Relaxed structures from a DFT study of interstitial O near the interface of Al2O3 on Al0.25Ga0.75N(0001)

They can include metastable forms and reference structures, such as a clean host or a free molecule. Learned potentials proposed many of the starting structures, and made any amorphous part.

A periodic cell (Al71Ga56H4N75O80), relaxed in r2SCAN:
286
Lattice="11.4785 0 0 -0.4415 11.47 0 -0.3357 -0.4538 23.5157" pbc="T T T"
N 3.497 0.877 0.014
N 5.582 3.18 0.019
N 0.794 10.079 0.047
N 8.725 2.395 0.145
N 2.527 3.99 0.128
N 10.948 4.793 0.115
N 7.844 5.492 0.065
N 0.358 1.678 0.201
N 4.713 6.279 0.205
N 6.924 8.584 0.184
N 3.956 9.312 0.24
N 6.554 0.146 0.288
N 1.736 7.072 0.278
N 10.039 7.838 0.324
N 9.123 10.913 0.324
Al 5.205 1.449 0.682
Ga 2.182 2.17 0.722
Ga 10.474 3.005 0.749
Ga 7.352 3.717 0.681
Ga 2.564 10.594 0.724
Ga 4.322 4.454 0.767
Ga 1.218 5.247 0.81
Ga 9.569 5.997 0.81
Ga 6.539 6.757 0.783
Al 3.489 7.563 0.845
Ga 0.353 8.343 0.847
Ga 10.961 11.333 0.806
Al 8.295 0.712 0.87
Ga 8.668 9.087 0.9
Al 5.667 9.826 0.854
N 5.229 1.386 2.609
N 8.264 0.678 2.746
N 2.161 2.146 2.719
N 10.512 2.972 2.702
N 7.396 3.727 2.679
N 4.307 4.474 2.731
N 6.516 6.791 2.739
N 3.396 7.543 2.732
N 5.659 9.883 2.742
N 2.549 10.63 2.669
N 1.235 5.293 2.765
N 9.607 6.012 2.765
N 0.39 8.297 2.786
N 8.723 9.088 2.817
N 10.958 11.371 2.752
Al 3.501 0.894 3.193
Al 6.535 0.168 3.324
Ga 8.728 2.474 3.347
Ga 5.64 3.183 3.308
Ga 2.541 3.96 3.348
Ga 0.356 1.699 3.365
Ga 10.941 4.745 3.385
Ga 7.827 5.5 3.359
Ga 4.747 6.269 3.358
Al 1.68 7.04 3.373
Ga 10.067 7.804 3.383
Ga 6.95 8.572 3.408
Ga 3.867 9.349 3.355
Ga 0.816 10.106 3.387
Ga 9.176 10.886 3.396
N 3.842 0.672 5.018
N 6.62 0.139 5.224
N 0.18 1.767 5.317
N 8.729 2.487 5.309
N 5.647 3.23 5.27
N 2.51 4.014 5.308
N 7.805 5.553 5.315
N 4.791 6.282 5.318
N 1.656 7.049 5.273
N 10.031 7.84 5.335
N 3.851 9.318 5.308
N 0.835 10.109 5.33
N 10.904 4.72 5.353
N 6.993 8.55 5.359
N 9.208 10.83 5.35
Ga 8.334 0.667 5.931
O 2.715 0.918 5.933
Ga 5.346 1.428 5.894
Ga 7.396 3.757 5.924
Ga 4.306 4.487 5.91
Ga 9.588 6.043 5.931
Al 6.52 6.803 5.915
Ga 3.432 7.547 5.93
Ga 0.338 8.335 5.938
Al 8.736 9.087 5.933
Ga 5.634 9.856 5.91
Al 2.569 10.575 5.948
Ga -0.058 -0.074 5.967
Al 10.405 2.991 5.961
Ga 1.187 5.314 5.965
Ga 1.776 2.465 6.119
N 5.143 1.445 7.827
N 6.521 6.808 7.805
N 8.746 9.102 7.832
N -0.057 -0.036 7.933
N 8.277 0.708 7.894
N 10.454 2.921 7.876
N 7.412 3.705 7.881
N 4.244 4.492 7.85
N 1.227 5.251 7.943
N 9.599 6.02 7.875
N 3.425 7.607 7.886
N 0.333 8.323 7.891
N 5.579 9.871 7.864
N 2.574 10.558 7.862
N 1.961 2.313 8.049
Ga 3.344 0.93 8.443
Ga 5.603 3.233 8.45
Ga 4.751 6.294 8.431
Ga 6.957 8.62 8.446
Ga 6.485 0.187 8.504
Al 8.715 2.453 8.483
Al 2.55 4.019 8.548
Ga 10.885 4.73 8.526
Ga 7.824 5.527 8.482
Ga 1.665 7.072 8.527
Ga 10.047 7.799 8.518
Al 3.86 9.36 8.495
Ga 9.19 10.886 8.508
Al 0.267 1.702 8.607
Ga 0.804 10.097 8.551
N 8.756 2.469 10.367
N 5.586 3.274 10.385
N 2.644 4.007 10.441
N 7.799 5.538 10.431
N 4.759 6.282 10.351
N 6.93 8.7 10.383
N 3.852 9.411 10.389
N 6.441 0.207 10.464
N 3.344 0.901 10.452
N 0.268 1.684 10.54
N 10.861 4.7 10.498
N 1.68 7.04 10.501
N 10.052 7.763 10.466
N 0.835 10.052 10.518
N 9.2 10.886 10.456
Ga 7.386 3.718 10.932
Ga 1.215 5.216 10.921
Ga 5.096 1.514 11.021
Al 4.377 4.57 11.014
Ga 6.493 6.87 10.971
Ga 3.485 7.6 10.993
Ga 8.736 9.11 11.011
Al 5.587 9.909 11.003
Ga 8.259 0.683 11.075
Ga 2.068 2.235 11.065
Al 10.432 2.938 11.076
Al 2.544 10.611 11.105
Ga -0.078 -0.183 11.208
Ga 9.526 6.015 11.189
Ga 0.327 8.267 11.163
H 8.279 0.671 12.609
O 1.146 4.994 12.746
O 6.59 7.345 12.738
O 5.336 9.909 12.744
O 7.328 3.37 12.765
O 4.744 4.769 12.77
O 3.864 7.478 12.796
O 9.059 8.962 12.835
O 4.724 2.024 12.851
O 10.392 2.984 12.897
O 2.586 10.797 12.905
O 1.862 2.423 12.997
O 8.994 6.109 13.022
O -0.257 10.724 13.007
O 0.224 7.878 13.065
Al 5.684 3.384 13.638
Al 8.149 7.648 13.569
Al 0.51 3.557 13.682
Al 5.315 8.294 13.709
Al 8.747 2.856 13.771
Al 3.983 6.034 13.82
Al 0.827 6.378 13.806
Al 4.16 10.739 13.838
Al 3.312 2.165 13.991
Al 10.565 9.191 13.962
Al 1.137 11.158 14.194
O 8.685 1.279 14.632
O -0.374 5.364 14.622
O 2.398 6.171 14.672
O 5.542 0.403 14.825
Al 9.326 5.706 14.811
O 6.959 8.562 14.769
O 4.14 3.535 14.851
O 5.096 6.776 14.933
O 4.232 9.308 14.873
O 3.094 0.688 15.003
O 9.592 7.604 15
O 0.436 0.808 15.066
O 6.686 2.911 15.095
O 9.024 3.954 15.075
O 0.751 9.654 15.133
O 9.472 10.194 15.133
Al 10.165 0.447 15.266
Al 7.041 1.085 15.448
O 0.856 3.358 15.414
O 7.518 5.851 15.537
Al 7.998 9.545 15.858
Al 6.505 7.235 16.023
Al 7.493 4.138 16.196
Al -0.122 4.743 16.346
Al 4.507 0.756 16.363
Al 2.348 6.351 16.441
O 7.261 11.013 16.423
Al 0.55 1.929 16.563
Al 4.345 3.863 16.593
Al 4.024 9.03 16.564
O 2.51 8.101 16.748
O 10.306 1.279 16.791
O 9.739 5.696 16.836
Al 0.988 9.121 16.784
O 0.734 6.14 16.905
Al 9.643 7.478 16.92
O 6.144 1.343 17.049
O 7.982 8.171 16.995
O 3.808 2.268 17.137
O 5.925 4.421 17.237
O 5.306 7.95 17.231
O 3.265 5.114 17.3
O 10.806 8.781 17.308
O 3.949 10.662 17.304
O -0.214 3.409 17.56
O 8.483 3.702 17.68
Al 7.155 0.295 17.946
O 1.506 1.322 18.001
Al 9.605 2.385 17.961
O 1.572 9.811 18.37
Al 9.074 5.249 18.567
O 8.48 1.111 18.663
Al 3.263 2.234 18.819
O 9.724 7.127 18.88
Al 5.065 7.578 18.951
Al 10.268 9.199 18.987
Al 1.515 -0.085 19.107
Al 5.886 4.544 19.06
O 5.895 10.706 19.097
O 2.099 3.59 19.215
O 8.673 10.022 19.205
Al 4.08 10.57 19.219
O -0.637 10.916 19.19
Al 0.273 3.36 19.342
Al 2.922 5.217 19.25
O 4.644 5.916 19.31
O 3.743 8.729 19.272
O 1.689 6.56 19.367
O 3.396 0.526 19.477
O 10.554 2.058 19.49
O 4.783 3.188 19.532
O 10.639 4.843 19.503
Al 1.947 8.364 19.526
Al 9.842 0.386 19.565
O 7.524 5.126 19.577
Al -0.179 6.572 19.695
Al 7.103 9.599 19.721
O 6.498 8.003 19.805
O 0.124 8.427 19.954
O 1.578 -0.348 21.023
O 6.709 1.986 21.211
O 0.541 3.519 21.225
O 3.037 5.032 21.181
O 3.982 10.526 21.192
O 9.288 0.518 21.292
O 2.048 8.583 21.346
O 3.396 2.199 21.43
Al 5.222 2.847 21.415
O 5.79 4.672 21.415
Al 3.178 0.372 21.545
O 8.929 3.762 21.47
Al 7.586 5.041 21.513
O 10.822 6.285 21.462
O 7.227 9.669 21.494
O 8.017 6.835 21.603
O 4.824 7.546 21.592
O 10.01 9.186 21.605
Al 0.467 9.508 21.618
Al 10.587 4.462 21.713
Al 8.329 2.031 21.763
Al 2.232 3.548 21.759
Al 6.624 7.982 21.753
Al 4.465 5.803 21.852
Al 3.674 8.911 21.893
Al 9.625 7.451 22.013
Al 8.742 10.385 22.022
H 0.018 1.203 22.694
H 6.264 -0.349 22.779
H 1.365 6.636 22.772

A periodic cell (Al71Ga56H4N75O80, charge -2), relaxed in r2SCAN:
286
Lattice="11.4785 0 0 -0.4415 11.47 0 -0.3357 -0.4538 23.5157" pbc="T T T"
N 5.576 3.19 0.002
N 0.797 10.085 0.032
N 8.713 2.398 0.129
N 2.53 4.005 0.106
N 10.95 4.806 0.099
N 7.842 5.5 0.056
N 0.35 1.687 0.16
N 4.712 6.294 0.203
N 6.92 8.596 0.18
N 3.954 9.326 0.241
N 6.545 0.157 0.288
N 1.744 7.077 0.261
N 10.033 7.848 0.306
N 9.112 10.921 0.309
Al 5.191 1.46 0.694
Ga 2.178 2.18 0.704
Ga 10.467 3.014 0.729
Ga 7.348 3.724 0.689
Ga 2.565 10.62 0.742
Ga 4.317 4.465 0.773
Ga 1.221 5.253 0.811
Ga 9.57 6.006 0.813
Ga 6.539 6.768 0.792
Ga 0.353 8.341 0.833
Ga 10.956 11.341 0.79
Al 8.287 0.718 0.879
Al 3.486 7.579 0.858
Ga 8.668 9.098 0.908
Al 5.662 9.839 0.869
N 5.211 1.408 2.605
N 8.252 0.684 2.75
N 2.155 2.168 2.652
N 10.494 2.99 2.657
N 7.393 3.736 2.674
N 4.31 4.493 2.722
N 6.517 6.806 2.739
N 3.393 7.568 2.737
N 5.653 9.898 2.748
N 2.549 10.668 2.673
N 10.951 11.369 2.711
N 1.239 5.294 2.753
N 9.603 6.018 2.756
N 0.386 8.275 2.752
N 8.723 9.099 2.816
Al 6.511 0.19 3.343
Al 3.478 0.937 3.277
Ga 0.351 1.71 3.319
Ga 5.636 3.195 3.321
Ga 8.733 2.479 3.354
Ga 2.543 3.954 3.36
Ga 10.944 4.746 3.383
Ga 7.826 5.507 3.366
Ga 4.742 6.29 3.37
Al 1.679 7.037 3.383
Ga 10.067 7.81 3.389
Ga 6.948 8.593 3.424
Ga 3.847 9.389 3.389
Ga 0.806 10.093 3.367
Ga 9.187 10.901 3.424
N 3.557 0.931 5.104
N 6.56 0.175 5.239
N 0.222 1.811 5.202
N 0.798 9.999 5.247
N 8.755 2.492 5.309
N 5.654 3.242 5.273
N 2.54 3.958 5.306
N 10.913 4.733 5.34
N 7.802 5.553 5.316
N 4.787 6.324 5.321
N 1.67 7.004 5.277
N 10.01 7.829 5.335
N 3.806 9.422 5.328
N 6.984 8.571 5.368
N 9.204 10.848 5.363
Ga 8.314 0.672 5.933
Ga 5.2 1.435 5.869
Ga 2.081 2.121 5.945
Al 10.482 2.976 5.925
Ga 7.405 3.742 5.924
Ga 4.304 4.503 5.9
Ga 9.595 6.034 5.93
Al 6.523 6.815 5.916
Ga 3.417 7.613 5.931
Ga 0.34 8.298 5.922
Al 8.742 9.107 5.942
Ga 5.604 9.881 5.925
Ga 0.036 -0.043 6.009
Ga 1.228 5.234 5.963
Al 2.441 10.753 5.996
O 1.749 0.471 6.693
N 5.128 1.437 7.838
N 10.49 2.903 7.849
N 4.285 4.508 7.847
N 6.542 6.798 7.807
N 8.743 9.082 7.845
N 8.25 0.706 7.9
N 7.431 3.694 7.883
N 1.25 5.264 7.947
N 9.619 6.008 7.877
N 3.452 7.589 7.894
N 0.343 8.322 7.887
N 5.608 9.853 7.884
N 11.297 -0.088 8.036
N 2.656 10.48 7.965
N 2.059 2.384 8.107
Ga 3.307 0.904 8.449
Ga 5.61 3.214 8.435
Ga 4.776 6.286 8.425
Ga 6.973 8.603 8.448
Ga 6.465 0.19 8.494
Al 0.356 1.67 8.515
Al 8.749 2.438 8.46
Al 2.588 4.049 8.545
Ga 10.919 4.707 8.499
Ga 7.845 5.513 8.471
Ga 1.677 7.081 8.514
Ga 10.065 7.797 8.508
Al 3.91 9.316 8.536
Ga 0.814 10.125 8.525
Ga 9.131 10.872 8.55
N 8.775 2.464 10.355
N 5.604 3.267 10.387
N 7.816 5.531 10.428
N 4.782 6.278 10.355
N 6.945 8.684 10.395
N 3.884 9.381 10.436
N 6.448 0.196 10.473
N 3.364 0.885 10.49
N 0.295 1.681 10.516
N 2.673 4.036 10.466
N 10.877 4.693 10.487
N 1.691 7.038 10.51
N 10.063 7.759 10.47
N 0.844 10.046 10.53
N 9.172 10.882 10.514
Ga 7.406 3.709 10.914
Ga 1.226 5.214 10.916
Ga 5.106 1.505 11.012
Ga 2.09 2.238 11.004
Al 10.461 2.923 11.04
Al 4.401 4.569 11.012
Ga 6.512 6.86 10.969
Ga 3.498 7.58 11.003
Ga 8.745 9.099 11.018
Al 5.61 9.897 11.012
Ga 8.254 0.691 11.082
Ga 0.341 8.272 11.15
Al 2.558 10.597 11.102
Ga -0.068 -0.176 11.172
Ga 9.545 6.005 11.17
H 8.233 0.766 12.618
O 6.597 7.321 12.748
O 7.353 3.391 12.766
O 4.766 4.767 12.775
O 1.121 4.979 12.753
O 3.868 7.454 12.814
O 9.061 8.959 12.848
O 5.372 9.888 12.761
O 4.761 2.024 12.862
O 10.414 2.966 12.882
O 2.604 10.783 12.924
O 1.891 2.408 12.987
O 9.008 6.109 13.02
O -0.252 10.734 13.008
O 0.228 7.884 13.073
Al 5.709 3.391 13.624
Al 0.547 3.499 13.646
Al 8.155 7.641 13.567
Al 8.775 2.851 13.748
Al 5.32 8.268 13.708
Al 3.984 6.01 13.832
Al 0.821 6.373 13.797
Al 4.183 10.713 13.829
Al 10.575 9.208 13.938
Al 3.341 2.163 13.974
Al 1.149 11.167 14.178
O 8.694 1.287 14.643
O -0.38 5.427 14.662
O 2.39 6.16 14.678
O 5.543 0.387 14.825
Al 9.323 5.71 14.803
O 6.956 8.549 14.774
O 4.14 3.547 14.85
O 5.096 6.754 14.948
O 4.236 9.29 14.876
O 3.093 0.713 15.016
O 9.561 7.607 15.014
O 0.441 0.819 15.052
O 6.683 2.908 15.098
O 9.033 3.952 15.065
O 0.764 9.674 15.139
O 9.481 10.193 15.133
Al 10.174 0.446 15.256
Al 7.042 1.082 15.437
O 0.835 3.366 15.396
O 7.518 5.842 15.543
Al 8.006 9.533 15.848
Al 6.504 7.227 16.025
Al 7.5 4.13 16.191
Al -0.13 4.745 16.339
Al 4.501 0.755 16.355
Al 2.338 6.34 16.445
O 7.264 11.002 16.41
Al 0.554 1.931 16.549
Al 4.355 3.864 16.59
Al 4.019 9.021 16.564
O 2.5 8.093 16.747
O 10.316 1.266 16.788
Al 0.988 9.129 16.781
O 9.731 5.698 16.853
Al 9.633 7.478 16.921
O 6.146 1.334 17.042
O 0.743 6.104 16.961
O 7.974 8.174 17.007
O 3.818 2.272 17.144
O 5.934 4.417 17.24
O 5.305 7.947 17.23
O 3.277 5.115 17.298
O 10.809 8.774 17.305
O 3.947 10.658 17.296
O -0.218 3.402 17.549
O 8.486 3.692 17.674
Al 7.161 0.285 17.931
Al 9.614 2.378 17.95
O 1.502 1.321 17.987
O 1.575 9.816 18.364
O 8.484 1.106 18.647
Al 9.074 5.243 18.565
Al 3.282 2.244 18.829
O 9.725 7.143 18.885
Al 5.066 7.581 18.949
Al 10.266 9.19 18.989
Al 1.515 -0.08 19.098
Al 5.891 4.55 19.064
O 5.898 10.702 19.085
O 2.101 3.594 19.2
Al 2.929 5.219 19.245
O 8.672 10.023 19.188
Al 4.081 10.571 19.212
O -0.637 10.912 19.181
Al 0.274 3.364 19.331
O 4.649 5.92 19.3
O 3.744 8.732 19.252
O 1.702 6.565 19.377
O 3.401 0.529 19.461
O 10.557 2.056 19.482
O 4.785 3.198 19.531
O 10.642 4.847 19.486
Al 1.953 8.369 19.524
Al 9.842 0.383 19.555
O 7.529 5.129 19.572
Al -0.172 6.575 19.683
Al 7.105 9.594 19.711
O 6.5 8.002 19.798
O 0.134 8.429 19.948
O 1.581 -0.342 21.005
O 6.708 2.001 21.187
O 0.542 3.533 21.207
O 3.047 5.035 21.169
O 3.984 10.529 21.175
O 9.278 0.521 21.275
O 2.056 8.596 21.337
O 3.39 2.206 21.402
Al 5.222 2.857 21.431
O 5.79 4.686 21.406
O 10.817 6.292 21.445
Al 3.18 0.377 21.544
O 8.93 3.767 21.458
Al 7.586 5.048 21.524
O 7.224 9.674 21.48
O 8.013 6.843 21.593
O 4.82 7.556 21.581
O 10.005 9.195 21.581
Al 0.474 9.516 21.618
Al 10.589 4.471 21.713
Al 8.322 2.036 21.758
Al 2.232 3.558 21.753
Al 6.62 7.99 21.76
Al 4.464 5.813 21.86
Al 3.674 8.923 21.905
Al 9.622 7.459 22.002
Al 8.735 10.391 22.017
H 0.007 1.209 22.655
H 6.254 -0.339 22.78
H 1.387 6.635 22.756
N 3.162 0.432 23.501

A periodic cell (Al71Ga56H4N75O80, charge +2, net moment 2 μB), relaxed in r2SCAN:
286
Lattice="11.4785 0 0 -0.4415 11.47 0 -0.3357 -0.4538 23.5157" pbc="T T T"
N 3.486 0.878 0.029
N 5.58 3.18 0.039
N 0.774 10.076 0.031
N 2.527 4.005 0.112
N 10.94 4.793 0.109
N 7.837 5.493 0.07
N 0.342 1.68 0.186
N 8.717 2.396 0.155
N 4.713 6.28 0.198
N 6.919 8.589 0.186
N 3.957 9.306 0.223
N 6.541 0.155 0.302
N 1.729 7.077 0.267
N 10.028 7.839 0.324
N 9.11 10.918 0.332
Al 5.195 1.458 0.673
Ga 2.162 2.191 0.663
Ga 10.465 3.01 0.737
Ga 7.348 3.72 0.674
Ga 2.548 10.566 0.663
Ga 4.322 4.459 0.75
Ga 1.209 5.254 0.783
Ga 9.563 5.997 0.796
Ga 6.537 6.761 0.77
Al 3.485 7.558 0.82
Ga 0.341 8.339 0.827
Al 5.662 9.831 0.842
Ga 10.95 11.334 0.786
Al 8.281 0.717 0.874
Ga 8.66 9.089 0.892
N 5.178 1.39 2.64
N 2.522 10.579 2.614
N 2.144 2.17 2.681
N 10.512 2.966 2.71
N 7.393 3.726 2.689
N 4.31 4.48 2.731
N 6.516 6.801 2.737
N 3.392 7.536 2.718
N 5.648 9.896 2.745
N 10.947 11.374 2.749
N 8.23 0.682 2.766
N 1.229 5.298 2.751
N 9.603 6.009 2.76
N 0.375 8.291 2.777
N 8.716 9.094 2.817
Al 3.429 0.856 3.007
Al 6.492 0.183 3.33
Ga 0.361 1.698 3.327
Ga 8.726 2.477 3.341
Ga 5.637 3.192 3.297
Ga 2.542 3.985 3.31
Ga 7.826 5.506 3.343
Ga 4.752 6.277 3.336
Ga 3.864 9.333 3.306
Ga 10.939 4.749 3.367
Al 1.672 7.043 3.351
Ga 10.053 7.801 3.364
Ga 6.944 8.581 3.396
Ga 0.79 10.091 3.354
Ga 9.158 10.891 3.378
N 3.31 0.471 4.897
N 6.514 0.195 5.254
N 0.303 1.741 5.336
N 8.773 2.484 5.317
N 5.688 3.273 5.276
N 2.526 4.086 5.301
N 10.918 4.716 5.345
N 7.818 5.575 5.307
N 4.808 6.305 5.307
N 1.653 7.069 5.263
N 10.013 7.84 5.325
N 3.86 9.314 5.28
N 0.778 10.09 5.324
N 9.184 10.85 5.345
N 6.984 8.582 5.358
N 3.487 1.406 5.748
Ga 8.315 0.68 5.93
Ga 7.454 3.79 5.921
Ga 4.336 4.526 5.898
Ga 9.596 6.043 5.923
Al 6.534 6.824 5.908
Ga 3.439 7.528 5.912
Ga 0.3 8.306 5.936
Al 8.73 9.096 5.928
Ga 5.629 9.868 5.921
Al 2.494 10.367 5.938
Ga -0.085 -0.086 5.968
Ga 5.449 1.562 6.047
Ga 1.899 2.469 6.003
Al 10.465 2.984 5.953
Ga 1.18 5.336 5.953
N 4.264 4.487 7.842
N 6.535 6.819 7.799
N 8.762 9.115 7.827
N 2.572 10.614 7.803
N -0.026 -0.019 7.926
N 8.303 0.72 7.893
N 5.224 1.478 7.944
N 10.509 2.923 7.869
N 7.45 3.722 7.878
N 1.247 5.241 7.931
N 9.622 6.03 7.867
N 3.432 7.627 7.867
N 0.349 8.331 7.886
N 5.59 9.894 7.87
O 1.991 2.327 8.005
Ga 4.769 6.316 8.433
Ga 3.5 0.856 8.538
Al 8.748 2.467 8.486
Ga 5.657 3.292 8.507
Al 2.582 4.063 8.545
Ga 10.898 4.747 8.535
Ga 7.849 5.549 8.489
Ga 1.678 7.078 8.53
Ga 10.057 7.808 8.526
Ga 6.973 8.628 8.454
Al 3.879 9.367 8.49
Ga 9.206 10.89 8.518
Ga 6.556 0.177 8.565
Al 0.265 1.699 8.612
Ga 0.798 10.098 8.566
N 4.77 6.292 10.345
N 8.785 2.481 10.363
N 5.614 3.298 10.417
N 2.657 3.996 10.412
N 7.819 5.554 10.43
N 6.944 8.713 10.382
N 3.861 9.431 10.373
N 6.475 0.215 10.505
N 3.368 0.912 10.462
N 0.31 1.702 10.513
N 10.879 4.713 10.495
N 1.698 7.047 10.49
N 10.068 7.775 10.465
N 0.857 10.059 10.51
N 9.226 10.896 10.455
Ga 1.23 5.226 10.925
Ga 7.423 3.739 10.956
Al 4.393 4.585 11.029
Ga 6.509 6.88 10.982
Ga 3.499 7.612 10.999
Ga 8.751 9.119 11.026
Al 5.604 9.914 11.024
Ga 8.3 0.698 11.103
Ga 5.141 1.535 11.063
Ga 2.087 2.249 11.108
Al 10.457 2.953 11.083
Al 2.557 10.606 11.129
Ga -0.059 -0.181 11.221
Ga 9.543 6.031 11.204
Ga 0.341 8.268 11.175
H 8.357 0.687 12.631
O 1.185 5.007 12.739
O 6.605 7.362 12.738
O 7.34 3.362 12.77
O 4.754 4.783 12.773
O 3.878 7.491 12.791
O 9.075 8.963 12.838
O 5.333 9.919 12.752
O 4.722 2.039 12.854
O 10.408 2.989 12.892
O 2.595 10.802 12.905
O 1.869 2.438 13
O 9.005 6.11 13.02
O -0.238 10.728 13.001
O 0.242 7.877 13.058
Al 8.162 7.652 13.584
Al 5.692 3.395 13.655
Al 0.504 3.598 13.704
Al 5.33 8.307 13.725
Al 8.76 2.851 13.782
Al 3.997 6.049 13.826
Al 0.848 6.385 13.815
Al 4.161 10.752 13.859
Al 3.311 2.177 14.014
Al 10.577 9.187 13.984
Al 1.142 11.161 14.209
O 8.694 1.278 14.639
O -0.354 5.329 14.594
O 2.418 6.181 14.672
O 5.552 0.419 14.828
Al 9.342 5.702 14.815
O 6.974 8.573 14.771
O 4.151 3.547 14.851
O 5.113 6.79 14.931
O 4.24 9.317 14.881
O 3.105 0.68 14.996
O 9.623 7.601 14.991
O 0.443 0.806 15.076
O 6.7 2.918 15.098
O 9.038 3.953 15.076
O 0.749 9.645 15.126
O 9.478 10.196 15.136
Al 10.17 0.448 15.284
O 0.885 3.357 15.423
Al 7.052 1.091 15.46
O 7.532 5.859 15.523
Al 8.004 9.557 15.871
Al 6.522 7.24 16.031
Al 7.503 4.147 16.197
Al -0.107 4.747 16.349
Al 4.523 0.762 16.373
Al 2.361 6.365 16.442
O 7.269 11.024 16.434
Al 0.558 1.936 16.572
Al 4.348 3.873 16.597
Al 4.037 9.039 16.573
O 10.315 1.29 16.801
O 9.754 5.694 16.821
O 2.523 8.111 16.753
Al 0.993 9.118 16.785
O 0.732 6.174 16.859
Al 9.661 7.477 16.919
O 7.997 8.168 16.989
O 6.151 1.355 17.056
O 3.808 2.274 17.126
O 5.929 4.437 17.229
O 5.317 7.955 17.234
O 3.259 5.117 17.304
O 10.808 8.79 17.308
O 3.955 10.671 17.311
O -0.2 3.421 17.566
O 8.488 3.712 17.68
Al 7.159 0.307 17.958
O 1.52 1.334 18.009
Al 9.607 2.394 17.969
O 1.573 9.815 18.37
Al 9.077 5.255 18.567
O 8.482 1.125 18.675
Al 3.25 2.232 18.803
O 9.727 7.117 18.87
Al 5.072 7.582 18.953
Al 10.268 9.215 18.98
Al 1.517 -0.081 19.109
Al 5.887 4.548 19.05
O 5.897 10.715 19.103
O 2.104 3.593 19.233
Al 2.922 5.225 19.248
O 8.674 10.031 19.209
Al 4.085 10.576 19.222
O -0.634 10.925 19.191
Al 0.276 3.363 19.348
O 4.647 5.919 19.313
O 3.748 8.733 19.283
O 1.68 6.564 19.353
O 3.398 0.532 19.485
O 10.559 2.064 19.494
O 4.783 3.188 19.522
O 10.636 4.842 19.52
Al 1.946 8.368 19.52
Al 9.845 0.395 19.571
O 7.522 5.129 19.576
Al -0.182 6.578 19.701
Al 7.103 9.608 19.725
O 6.505 8.009 19.805
O 0.116 8.436 19.955
O 1.577 -0.344 21.026
O 6.699 1.97 21.226
O 0.537 3.518 21.23
O 3.033 5.048 21.177
O 3.985 10.533 21.199
O 9.292 0.525 21.301
O 2.043 8.584 21.343
O 3.403 2.203 21.442
Al 5.219 2.845 21.388
O 5.788 4.662 21.419
Al 3.181 0.376 21.527
O 8.918 3.759 21.474
Al 7.581 5.04 21.501
O 10.82 6.293 21.468
O 7.218 9.676 21.501
O 8.011 6.832 21.608
O 4.83 7.543 21.589
O 9.998 9.189 21.609
Al 0.455 9.507 21.597
Al 2.234 3.559 21.733
Al 10.579 4.465 21.692
Al 6.623 7.985 21.745
Al 8.322 2.029 21.761
Al 4.469 5.803 21.838
Al 3.677 8.907 21.867
Al 9.617 7.455 22.008
Al 8.733 10.39 22.022
H -0.018 1.203 22.679
H 6.25 -0.331 22.791
H 1.357 6.644 22.761
